DFT results

* HfRuRhIn (space group F-43m), Ga substituting for In, 1 in 8: r2SCAN+SOC density of electronic states g(E) within roughly 0.4 eV on either side of the Fermi level 0.172 states/eV per atom
* PdAl (space group P213), Zn substituting for Al, 1 in 16: GGA-PBEsol density of electronic states g(E) within roughly 0.4 eV on either side of the Fermi level 0.302 states/eV per atom
* A15 Ta3Au (space group No. 223), Be substituting for Au, 1 in 8: HSE12 density of electronic states g(E) within roughly 0.4 eV on either side of the Fermi level 0.679 states/eV per atom
* Ti2Ni3Si4 (space group No. 64): BEEF-vdW density of electronic states g(E) within roughly 0.4 eV on either side of the Fermi level 0.482 states/eV per atom